Simulation summary

ordered Ge₁.₅Si₁.₅N₄ (space group P6̄) by PBE -> mean electron mass 0.36 electron masses
CCrSiTi (space group R3m) by r2SCAN -> density of states within about 0.2 eV of the Fermi level 0.918 states/eV per atom, mean Fermi velocity 2.396 10⁵ m/s
wurtzite aluminum antimonide (space group P6₃mc) by HSE06@PBE -> calculated band gap 1.52 eV [lab value: AlSb (zincblende, F-43m): band gap 1.63 eV]
rutile-type tungsten dioxide by vdW-DF-cx -> density of states within about 0.2 eV of the Fermi level 0.297 states/eV per atom
NiZnZr₆ (space group Pm3̄) by PBEsol -> lattice constant a 5.373 Å, density 7.187 g/cm³, mean distance to the nearest neighbour 2.736 Å, shortest distance from Zn to its first shell of neighbours 3.013 Å, longest distance from Zn to its first shell of neighbours 3.013 Å
NiW₂ (space group I4/mmm) by r2SCAN (remark: doubtful: it includes the strain energy of another functional's geometry) -> energy of formation 0.32 eV per atom
lanthanum yttrium oxide (space group P3m1) by PBEsol -> volume 14.6 Å³ per atom
Al₂As₂GaP (space group P3m1), +1.5% uniaxial strain along [0001], other dimensions held by PBEsol+D3 -> mean electron mass 0.33 electron masses